Computed values

Task: estimate the r2SCAN+DMFT at 600 K with a fixed double counting result for orthorhombic CoMnSi in No. 62 (double counting: fixed, bands: r2scan, kelvin: 600).
Answer: smaller of the magnetic-ion shares of the valence and conduction band edge states in DMFT, taken as 0 when no gap exists or a wide band sets it 0.00 %

Q: What does r2SCAN+DMFT at 600 K with a fixed double counting give for MgNiTi4N6 in P21/m (double counting: fixed, bands: r2scan, kelvin: 600)?
A: The smaller of the magnetic-ion shares of the valence and conduction band edge states in DMFT, taken as 0 when no gap exists or a wide band sets it is 0.00 %.

Q: What does PBEsol+DMFT at 600 K with U = 5 eV, J = 0.1 eV and a fixed double counting give for Cu2NiPd3 in No. 164 (u: 5.0, j: 0.1, double counting: fixed, bands: pbesol, kelvin: 600)?
A: The smaller of the magnetic-ion shares of the valence and conduction band edge states in DMFT, taken as 0 when no gap exists or a wide band sets it is 0.00 %.

Q: What does PBEsol+DMFT at 600 K with a fixed double counting give for Fe6NiSi9Y4 in No. 5 (double counting: fixed, bands: pbesol, kelvin: 600)?
A: The smaller of the magnetic-ion shares of the valence and conduction band edge states in DMFT, taken as 0 when no gap exists or a wide band sets it is 0.00 %.

Q: What does r2SCAN+DMFT at 600 K with a fixed double counting give for CoPdGe in Pnma (double counting: fixed, bands: r2scan, kelvin: 600)?
A: The smaller of the magnetic-ion shares of the valence and conduction band edge states in DMFT, taken as 0 when no gap exists or a wide band sets it is 0.00 %.

Task: estimate the PBEsol+DMFT at 600 K with a fixed double counting result for Ca5La3Ni2Ti4N12 in Amm2 (double counting: fixed, bands: pbesol, kelvin: 600).
Answer: smaller of the magnetic-ion shares of the valence and conduction band edge states in DMFT, taken as 0 when no gap exists or a wide band sets it 0.00 %

Task: estimate the PBEsol+DMFT at 600 K with a fixed double counting result for Fe4NbSn2Ti in No. 123 (double counting: fixed, bands: pbesol, kelvin: 600).
Answer: smaller of the magnetic-ion shares of the valence and conduction band edge states in DMFT, taken as 0 when no gap exists or a wide band sets it 0.00 %

Task: estimate the PBEsol+DMFT at 600 K with a fixed double counting result for Ni4Pd in No. 87 (double counting: fixed, bands: pbesol, kelvin: 600).
Answer: smaller of the magnetic-ion shares of the valence and conduction band edge states in DMFT, taken as 0 when no gap exists or a wide band sets it 0.00 %